Simulation summary

At the GGA-PBEsol level, Sc$_{6}$GeC (P2/m, No. 10) shows an average volume per atom of 21 Å3/atom.